Calculated properties

Q: What does r2SCAN give for an added N atom (bonded to 4 W at 1.93 to 2.20 Å; in the electrode's outer plane that the polarization points towards) at N on O's site (in the electrode's outer plane that the polarization points towards) in a stack of orthorhombic Hf0.5Zr0.5O2 between W(001) electrodes with 6.0 more O per nm² (remark: one small model of the interface; the stack has a lower, rebuilt form; includes a wider rearrangement of the stack; atoms move off their sites)?
A: The Bader charge of N (ground state) is -1.49 e.

Q: What does r2SCAN (VASP) give for N_C at the (111) intrinsic stacking fault in cubic carbon (space group Fd-3m) (charge +1)?
A: The Bader charge of N (on the site nearest the fault plane) is -0.9 e, the shortest N-C distance (on the site nearest the fault plane) is 1.559 Å, the displacement of N off its site (on the site nearest the fault plane) is 0.00 Å, the Bader charge of N (far from the fault) is -0.9 e, the shortest N-C distance (far from the fault) is 1.558 Å and the displacement of N off its site (far from the fault) is 0.00 Å.

Task: estimate the r2SCAN on r2SCAN+rVV10 geometries result for an N atom (in C11H24HfN3; bonded to H, 2 C and Hf; donating an H bond to O) of reacted HfCp(NMe2)3 (turned into C11H24HfN3 (with H from the slab, on Hf and O)) on hydroxylated m-HfO2(001) slab with 7.6 bridge-bonded OH per nm² of surface (coverage 0.95 per nm²) (remark: other products may be lower).
Answer: Bader charge of N (ground state) -1.26 e, Bader charge of N (with the core hole, counting its charge) -1.23 e and adsorbate's gain of Bader electrons with the core hole (which overstates the charge transfer) 0.14

Q: What does r2SCAN give for a C–C defect pair (CB–CB) in cubic boron nitride (space group F-43m) (charge 0)?
A: The Bader charge of N (one atom 1.3 Å from the defect's centre) is -1.46 e, the Bader charge of N (mean over 4 atoms 1.9 Å from the defect's centre) is -1.80 e, the Bader charge of B (mean over 2 atoms 2.1 Å from the defect's centre) is 2.20 e, the Bader charge of N (one atom 2.4 Å from the defect's centre) is -2.19 e, the Bader charge of B (mean over 4 atoms 2.9 Å from the defect's centre) is 2.20 e and the Bader charge of N (mean over 2 atoms 3.0 Å from the defect's centre) is -2.17 e.

Q: What does r2SCAN on r2SCAN+rVV10 geometries give for an N atom (in C8H25HfN4; bonded to H, 2 C and Hf) of reacted Hf(NMe2)4 (split into C6H18HfN3 (on O) and C2H7N (with H from the slab, with no bond to the surface)) on AlN(10-10), with one OH on each top Al and one H on each top N (coverage 1.08 per nm²) (remark: the surface is metastable, as it has a lower form; other products may be lower)?
A: The Bader charge of N (ground state) is -1.14 e, the Bader charge of N (with the core hole, counting its charge) is -1.17 e and the adsorbate's gain of Bader electrons with the core hole (which overstates the charge transfer) is 0.09.

Task: estimate the r2SCAN on r2SCAN+rVV10 geometries result for an N atom (bonded to 2 C and Si, and to Cu of the surface) of intact adsorbed SiH3(NEt2) on pristine copper (111) substrate (coverage 1.14 per nm²).
Answer: Bader charge of N (ground state) -1.46 e, Bader charge of N (with the core hole, counting its charge) -1.30 e and adsorbate's gain of Bader electrons with the core hole (which overstates the charge transfer) 0.61

Task: estimate the r2SCAN on r2SCAN+rVV10 geometries result for a surface N atom (bonded to 2 H, and to O of the adsorbate; donating an H bond to N; 1.8 Å above the adsorbate-free surface's top heavy atom) beside reacted O3 (split into H2NO (with NH2 from the slab, with no bond to the surface) and O2 (on Ga)) on GaN(10-10) with one NH2 on each surface Ga atom and one H on each surface N atom (coverage 1.01 per nm²) (remark: other products may be lower; less sure, as electrons probably drifted into a level that the hole pulls down).
Answer: Bader charge of N (with the core hole, counting its charge) -0.71 e

Q: What does r2SCAN give for Ta on Si's site in β-Si3N4 (space group P63/m) (charge -1) (remark: the ground state's spin is unsure)?
A: The Bader charge of N (mean over 2 atoms 1.9 Å from the defect's centre) is -2.13 e, the Bader charge of N (one atom 2.0 Å from the defect's centre) is -2.10 e, the Bader charge of N (one atom 2.1 Å from the defect's centre) is -2.13 e, the Bader charge of N (one atom 2.7 Å from the defect's centre) is -2.30 e, the Bader charge of Si (mean over 2 atoms 2.7 Å from the defect's centre) is 2.97 e and the Bader charge of Si (one atom 2.9 Å from the defect's centre) is 3.08 e.

Task: estimate the r2SCAN result for an added nitrogen atom in amorphous TaC (in one cell, at the most stable site, with nearby atoms Ta 1.92, Ta 2.05, Ta 2.06 Å away) (remark: a most stable site has a host atom moved to another place, and a lower one may have been missed; a learned potential made the glass).
Answer: Bader charge of N -1.51 e, rough partial volume of N 3.8 Å³ and largest displacement of a host atom (one of C) 5.10 Å

Task: estimate the r2SCAN on r2SCAN+rVV10 geometries result for an N atom (bonded to 2 C and Si) of intact adsorbed SiMe2(NMe2)2 on bare Si0.5Ge0.5(100), with buckled dimers (p(2×2)) (coverage 0.82 per nm²) (remark: one random arrangement of the alloy; at best metastable, as a reacted form is lower).
Answer: Bader charge of N (ground state) -1.55 e, Bader charge of N (with the core hole, counting its charge) -1.34 e and adsorbate's gain of Bader electrons with the core hole (which overstates the charge transfer) 0.14

Q: What does r2SCAN on r2SCAN+rVV10 geometries give for an N atom (bonded to 2 C and Zr; one of 3 alike) of intact adsorbed Zr(NMe2)4 on α-cristobalite SiO2(101) at a surface fluorine coverage of 4.9 nm⁻² (coverage 0.61 per nm²) (remark: at best metastable, as a reacted form is lower)?
A: The Bader charge of N (ground state) is -1.29 e, the Bader charge of N (with the core hole, counting its charge) is -1.20 e, the adsorbate's gain of Bader electrons with the core hole (which overstates the charge transfer) is 0.07 and the range of the initial-state N 1s shifts over the like atoms (highest less lowest) is 0.32 eV.

Task: estimate the r2SCAN on r2SCAN+rVV10 geometries result for an N atom (in C6H18HfN3; bonded to 2 C and Hf, and to Ti of the surface; one of 2 alike) of reacted HfCp(NMe2)3 (split into C6H18HfN3 (on Si and Ti) and C5H5 (on Ti)) on bare (001) surface of C54-TiSi2 (coverage 0.64 per nm²) (remark: the thin slab distorts; the surface is metastable, as it has a lower form; other products may be lower).
Answer: Bader charge of N (ground state) -1.30 e, Bader charge of N (with the core hole, counting its charge) -1.22 e, adsorbate's gain of Bader electrons with the core hole (which overstates the charge transfer) 0.63 and range of the initial-state N 1s shifts over the like atoms (highest less lowest) 0.10 eV

Task: estimate the r2SCAN on r2SCAN+rVV10 geometries result for an N atom (in C6H18N3V; bonded to 2 C and V; one of 3 alike) of the adsorbed product of the step Si-H* + V(NMe2)4 → Si-V(NMe2)3* + HNMe2 on dimerized Si(100) (2×1) with a monolayer of H, one on each dimer atom (coverage 0.85 per nm²) (remark: the product may have lower forms).
Answer: Bader charge of N (ground state) -1.24 e, Bader charge of N (with the core hole, counting its charge) -1.18 e, adsorbate's gain of Bader electrons with the core hole (which overstates the charge transfer) 0.27 and range of the initial-state N 1s shifts over the like atoms (highest less lowest) 0.35 eV

Q: What does r2SCAN give for an added nitrogen atom in amorphous Al60Ti40 (in one cell, at the highest saddle of the easiest endless path, with nearby atoms Al 1.86, Al 1.92, Ti 1.97, Ti 2.00, Ti 2.49 Å away) (remark: a learned potential made the glass)?
A: The Bader charge of N is -2.19 e, the rough partial volume of N is 6.9 Å³, the change in the cell's magnetic moment on adding N is 0.92 μB and the largest displacement of a host atom (one of Al) is 0.68 Å.

Q: What does r2SCAN give for a La–N defect pair (LaZr–NO) in hafnium zirconate (space group Pc) (polar orthorhombic phase, Hf and Zr in alternate (001) planes, charge 0, on the O site with 2 Zr at 2.04 to 2.16 Å and 1 Hf at 2.13 Å, atom: N with 1 O at 1.54 Å, 2 Zr at 2.12 to 2.82 Å, 1 Hf at 2.14 Å and 1 La at 2.44 Å, part of the defect)?
A: The Bader charge of N (ground state) is -0.96 e.

Task: estimate the r2SCAN result for a N–N defect pair (NO–NO) in zircon-type ZrSiO4 (charge 0, atom: N with 1 N at 1.52 Å, 1 Si at 1.70 Å and 1 Zr at 2.07 Å, part of the defect).
Answer: Bader charge of N (ground state) -1.35 e